Simulation summary

Crystal & Space group & Case & Method & Remark & Result \\
\hline
CaZn$_{2}$GaAl & Imm2, no. 44 & (100) surface plane, 10.2 Å film & r2SCAN+rVV10 & doubtful & density of states within about 0.2 eV of the Fermi level 0.366 states/eV per atom \\
Mg$_{2}$ZnN$_{2}$ & C2/m, no. 12 & - & r²SCAN & - & lattice constant a 11.13 Å; lattice constant b 3.872 Å; lattice constant c 7.378 Å; density 3.557 g/cm³; mean distance to the nearest neighbour 1.974 Å; β of the conventional cell 123.5 ° \\
YMg$_{15}$C$_{16}$N$_{32}$ & R-3m, no. 166 & - & HSE06 & doubtful & largest spin moment on one atom 0.068 μB \\
AuAgIn & P3m1, no. 156 & neutral Au vacancy (site 2 of 4), 48-atom cell & r²SCAN & - & mean outward shift of the defect site's first shell of neighbours -0.059 Å; largest shift of a host atom 0.144 Å \\
TiTaN & P3m1, no. 156 & - & optPBE-vdW & doubtful: it includes the strain energy of another functional's geometry & formation energy -1.19 eV/atom \\
TaMo$_{4}$ & I4/mmm, no. 139 & neutral interstitial O atom, 25-atom cell & r²SCAN & - & density of states within about 0.4 eV of the Fermi level 0.490 states/eV per atom \\
In2Ga2Te3S3 & Cm & - & r2SCAN+D3(BJ) & - & calculated band gap 0.66 eV \\
ordered LaTe$_{0.5}$Se$_{0.25}$S$_{0.25}$ & P2/m, no. 10 & - & HSEsol & - & calculated band gap 0.00 eV \\
Mg$_{3}$Pb$_{4}$Se$_{7}$ & C2/m, no. 12 & neutral interstitial H atom, 42-atom cell & r²SCAN & - & largest shift of a host atom 0.504 Å \\
Zr$_{3}$CN$_{2}$ & P-6m2, no. 187 & - & r²SCAN & - & density of states within about 0.4 eV of the Fermi level 0.251 states/eV per atom \\
PbCdSnTe$_{3}$ & Imm2, no. 44 & - & r²SCAN & - & lattice constant a 4.475 Å; lattice constant b 6.394 Å; lattice constant c 13.34 Å; density 7.144 g/cm³; mean distance to the nearest neighbour 3.081 Å; shortest distance between two atoms 3.018 Å \\
RhSbSe4 & C2/m & - & PET-MAD-S 1.6+D3(BJ) (machine-learned potential) & - & lowest optical phonon at the zone centre (negative if imaginary) 86.64 cm⁻¹ \\
GaAl$_{2}$P$_{2}$Sb & I-4m2, no. 119 & Hg at the Ga position, 1 in 5 & LDA & - & calculated widest gap near the Fermi level 1.018 eV; calculated gap between filled and empty levels 0.000 eV \\
monoclinic AlNbO4 & C2/m & Ir substituting for Nb, 25% Ir & rVV10 & doubtful & calculated widest gap near the Fermi level 0.917 eV \\
ZnP$_{2}$ & Pna2$_{1}$, no. 33 & (100) surface plane, 13.8 Å film & HSE06 & - & mean distance to the nearest neighbour 2.234 Å; distance between the film's outermost nuclei 12.05 Å; shortest distance between two atoms 2.168 Å \\
VSn & I4/mmm, no. 139 & - & BEEF-vdW & doubtful: it includes the strain energy of another functional's geometry & formation energy 0.02 eV/atom \\